{"compound": "ThCoH2", "space_group": "P63/mmc", "method": "r2SCAN", "net magnetization [μ_B/atom]": 0.0}
{"compound": "BeCN2", "space_group": "P21/c", "method": "r2SCAN", "net magnetization [μ_B/atom]": 0.0}
{"compound": "Ti3CrC4", "space_group": "Cmmm", "method": "r2SCAN", "remark": "the magnetic order is undecided", "net magnetization [μ_B/atom]": 0.2}
{"compound": "PbHg10RuSe4S8", "space_group": "P1", "method": "r2SCAN+rVV10", "net magnetization [μ_B/atom]": 0.0}
{"compound": "NiGeO3", "space_group": "R-3", "method": "r2SCAN+U", "net magnetization [μ_B/atom]": 0.0}
{"compound": "ZrRuIr2", "space_group": "P4/mmm", "method": "r2SCAN", "net magnetization [μ_B/atom]": 0.0}
{"compound": "Y3AlO6", "space_group": "Pnma", "method": "HSE06", "net magnetization [μ_B/atom]": 0.0}
{"compound": "AcNiC2", "space_group": "Amm2", "method": "PBEsol", "net magnetization [μ_B/atom]": 0.0}
{"compound": "Gd13Bi3O24", "space_group": "Pm", "method": "r2SCAN", "remark": "the magnetic order is undecided", "net magnetization [μ_B/atom]": 0.2}
{"compound": "CsKAgNbS4", "space_group": "Fdd2", "method": "r2SCAN+rVV10", "net magnetization [μ_B/atom]": 0.0}
{"compound": "HgMo2O7", "space_group": "Cmc21", "method": "r2SCAN+D4", "net magnetization [μ_B/atom]": 0.0}
{"compound": "Ni2Pd13", "space_group": "P-1", "method": "r2SCAN", "net magnetization [μ_B/atom]": 0.4}
{"compound": "Gd2ZrO5", "space_group": "Cmcm", "method": "r2SCAN+rVV10", "net magnetization [μ_B/atom]": 0.0}
{"compound": "Mn16TeSe15", "space_group": "I-43m", "method": "HSE06", "net magnetization [μ_B/atom]": 0.0}
{"compound": "CsTh2As2P", "space_group": "P3m1", "method": "r2SCAN+rVV10", "net magnetization [μ_B/atom]": 0.0}
{"compound": "Sm3BiO6", "space_group": "Ia-3", "method": "HSEsol", "remark": "4f moments left out", "net magnetization [μ_B/atom]": 0.0}